DFT results

CaSc2TiO6 in R3, Sc-on-Ca antisite defect (Sc_Ca), growth conditions most conducive to defect formation by r2SCAN with HSE06 band edges (remark: further charges may be stable; Its formation energy is below zero at every Fermi level, so either the crystal takes up this defect in bulk, or a competing phase that would limit it isn't listed) => formation energy at the VBM for charge state 0 -0.11 eV
Cd2ZnS3 in Imm2, native Cd interstitial (Cd_i), growth conditions most conducive to defect formation by r2SCAN with HSE06 band edges (remark: further charges may be stable) => formation energy at the VBM for charge state +2 -1.45 eV, formation energy at the VBM for charge state +1 0.79 eV, formation energy at the VBM for charge state 0 3.13 eV
cubic In2O3, Al on the In site (Al_In), 8a position (0, 0, 0), optimal growth conditions for forming this defect by r2SCAN with HSE06 band edges => formation energy at the VBM for charge state +2 0.04 eV, formation energy at the VBM for charge state +1 0.28 eV, formation energy at the VBM for charge state 0 0.82 eV
CaZrV2O8 in I-4m2, Nb on Zr's site, in the growth that favours it most by r2SCAN with HSE06 band edges => formation energy at the VBM for charge state +1 -1.98 eV, formation energy at the VBM for charge state 0 1.26 eV, formation energy at the VBM for charge state -1 5.24 eV
ordered PbZr0.5Ti0.5O3 in R3m, W on the Ti site (W_Ti), growth conditions most conducive to defect formation by r2SCAN with HSE06 band edges => formation energy at the VBM for charge state +2 -4.49 eV, formation energy at the VBM for charge state 0 1.94 eV, formation energy at the VBM for charge state -1 5.36 eV
zinc-blende GaAs in F-43m, Ca on Ga's site, in the growth that favours it most by r2SCAN with HSE06 band edges => formation energy at the VBM for charge state -1 2.74 eV
t-HfO2, N on the O site (N_O), growth conditions most conducive to defect formation by r2SCAN with HSE06 band edges (remark: further charges may be stable) => formation energy at the VBM for charge state +3 -4.20 eV, formation energy at the VBM for charge state +2 -2.15 eV, formation energy at the VBM for charge state +1 -0.25 eV, formation energy at the VBM for charge state 0 2.63 eV, formation energy at the VBM for charge state -1 4.37 eV
beta-V2O5, S on the O site (S_O), 2e (0.68, 0.25, 0.0), μi from equilibrium with the host's decomposition phases by r2SCAN+rVV10 with HSE06 band edges => formation energy at the VBM for charge state +2 -0.04 eV
Ag5(PO4)Se in P4/nmm, Cl on the O site (Cl_O), growth conditions most conducive to defect formation by r2SCAN with HSE06 band edges (remark: further charges may be stable) => formation energy at the VBM for charge state +1 0.72 eV
SrAs2O6 in P-31m, C on the O site (C_O), growth conditions most conducive to defect formation by r2SCAN with HSE06 band edges (remark: further charges may be stable) => formation energy at the VBM for charge state +2 -0.13 eV
Ba2InTaO6 in Fm-3m, N on the O site (N_O), growth conditions most conducive to defect formation by r2SCAN with HSE06 band edges (remark: further charges may be stable) => formation energy at the VBM for charge state +3 -1.13 eV, formation energy at the VBM for charge state +2 -0.33 eV
ZnO, As on the O site (As_O), growth conditions most conducive to defect formation by r2SCAN with HSE06 band edges => formation energy at the VBM for charge state +3 -0.66 eV, formation energy at the VBM for charge state +2 0.45 eV